| compound | method | remark | result |
|---|---|---|---|
| I4/mmm In(101) on Fm-3m CrN(100) | r²SCAN+rVV10 with HSE06 band edges | this method failed a lab check: a barrier's change between two metals on one substrate | Schottky barrier height for electrons 0.535 eV; Schottky barrier height for holes 1.08 eV |
| cubic Mo₃Ge(100) grown on NaCl-type GdSb(100) | r²SCAN+rVV10 | - | work of separation (WoS) 2.00 J/m^2; smallest cross-interface atomic separation 2.61 Å; contact potential difference (CPD) -0.0325 eV |